Calculations on Ni/Si-terminated NiSi(111) with one Si atom in the outermost plane replaced by P (indices refer to a cell with b < a < c) with RPBE on rescaled rev-vdW-DF2 geometries (remark: the same calculation in rev-vdW-DF2 missed its lab check on pure metals) yield a ΔE_sub (P from PH3(g) − 3/2 H2(g), Si to Si(s)) of -0.35 eV and a solute segregation energy (zero at the corresponding site 4.9 Å deep, negative where this site is more stable) of -0.68 eV.
With r2SCAN-D4//PBE0-D3(BJ), we obtain for the gas-phase reaction [GaMe2Cl]2 → 2 GaMe2Cl a Δ_dissH(298 K) of 110.8 kJ/mol.
Calculations on lanthanum-on-silicon-site plus silicon monovacancy pair in lanthanum disilicide (LaSi2) (space group I4_1/amd) with r2SCAN meta-GGA (remark: not checked against measurements; uses lower magnetic states in which it wasn't relaxed) yield a binding energy (Si vacancy and La on Si's site, positive means attraction) of 2.13 eV.
With scalar-relativistic CCSD(T), we obtain for the Ne–Ir pair (neutral atoms, isolated) (collision: head-on, energy: CM frame, electronic state: lowest found) (remark: not checked against measurements) a r_min at 300 eV of 0.731 angstrom, a r_min at 1000 eV of 0.520 angstrom and a r_min at 3000 eV of 0.3562 angstrom.
With harmonic transition-state theory on r2SCAN+rVV10//rev-vdW-DF2, we obtain for the reaction TiF* + H* → Ti* + HF* on Si/Ti-terminated C54-TiSi2(131) (axes a < b < c) (remark: the same calculation in rev-vdW-DF2 missed its lab check on barriers; only an estimate, as no saddle converged) a log10 of the forward rate constant in site⁻¹ s⁻¹ at 200 °C and unit coverages of -8.9, a log10 of the forward rate constant in site⁻¹ s⁻¹ at 300 °C and unit coverages of -4.9, a log10 of the forward rate constant in site⁻¹ s⁻¹ at 400 °C and unit coverages of -2.1 and a log10 of the reverse rate coefficient in s⁻¹ per surface site at 300 °C, for unit coverages of the reacting species of 13.1.
With LAK on r2SCAN geometries, we obtain for an O atom (bonded to 1 Ga and 2 Zn at 1.78 to 1.96 Å) in amorphous In-Ga-Zn-O (In:Ga:Zn = 1:3:2) (defect-free quenched configuration #3) (remark: such values missed their lab check; a learned potential made the glass) a C_Q (e²qQ/h) of ¹⁷O of 5.13 MHz.
Calculations on the reaction [C2H3O2]* + HfCp(OMe)3 → OMe* + [C2H3O2]Hf(C5H5)(OMe)2* (HfCp(OMe)3 = (cyclopentadienyl)trimethoxohafnium) at a full inhibitor layer of acetic acid (bound by AcOH → C2H3O2* + ½ H2; 7.4 per nm²), less one molecule per cell, on bare (110) face of tungsten (in-plane cell area 1.48 nm², pressure of the gas 10 Pa) with transition-state theory on optB88-vdW//r2SCAN+rVV10 (remark: not checked against measurements; from a constrained structure, not a true saddle; the final products' energy is unknown; with estimated vibrations) yield a log10 of the net rate per site in s⁻¹ at 150 °C, ignoring competing reactions of -58.4, a log10 of the net rate per site in s⁻¹ at 250 °C, ignoring competing reactions of -48.7 and a log10 of the net rate per site in s⁻¹ at 350 °C, ignoring competing reactions of -42.0.
With r2SCAN+rVV10, we obtain for EtOH adsorbed on β-Si3N4(0001) with 6.0 OH and 6.0 NH per nm² (molecular adsorbate, areal density 0.67 nm⁻²) (remark: the surface is metastable, as it has a lower form) a shortest O-H···O hydrogen bond length, from surface H to acceptor O of 1.71 angstrom, a largest-magnitude change in C-O bond length on adsorption (signed) of 0.019 angstrom and a largest-magnitude change in O-H bond length on adsorption (signed) of 0.016 angstrom.
Calculations on a vacancy of B next to a vacancy of N in h-BN (space group P63/mmc) (at the measured lattice, charge 0) with r2SCAN meta-GGA (remark: such values missed their lab check, which had only other elements) yield a ΔE_B(B 1s) w.r.t. perfect bulk (initial-state approx., 1 atom, 3.7 Å from defect center) of -0.41 eV, a ΔE_B(B 1s) w.r.t. perfect bulk (initial-state approx., 1 atom, 3.8 Å from defect center) of 0.55 eV and a ΔE_B(B 1s) w.r.t. perfect bulk (initial-state approx., 1 atom, 3.9 Å from defect center) of 0.59 eV.
With harmonic transition-state theory on RPBE//rev-vdW-DF2, we obtain for the reaction PtF3* → PtF2* + F* on Si-terminated PtSi(011) (axes b < a < c) a base-10 logarithm of the forward reaction rate constant in s⁻¹ at 200 °C of 13.0, a base-10 logarithm of the forward reaction rate constant in s⁻¹ at 300 °C of 13.0, a base-10 logarithm of the forward reaction rate constant in s⁻¹ at 400 °C of 13.0 and a log10 of the reverse rate coefficient in s⁻¹ per surface site at 300 °C, for unit coverages of the reacting species of 1.7.
Calculations on a gain peak (mostly the C-H stretch of CH3 bonded to N; the highest in wavenumber of 4 such) in the infrared difference spectrum (after less before, reacting groups only, field normal to the surface, 20 cm-1 line width) of the step Hf(NMe2)4 → Hf(NMe2)3* + NMe2* on bare (0001)-oriented Ru (in-plane cell area of 1.0 nm²) with r2SCAN+rVV10 (remark: such values missed their lab check in r2SCAN+rVV10; the product may have lower forms) yield a harmonic frequency of 3104 1/cm.
With r2SCAN+rVV10, we obtain for Cu_2 cluster adsorbed on Cu(100) (lowest-energy 2D structure, lying flat) a closest Cu···Cu contact within the cluster of 2.44 angstrom, a minimum distance to surface Cu atoms of 2.39 angstrom, a Σq_Bader over the cluster atoms of -0.06 e, a net Hirshfeld spin moment of the cluster of 0.0 μ_B and an adhesion energy relative to the free cluster frozen in its supported geometry (positive = bound) of 5.16 eV.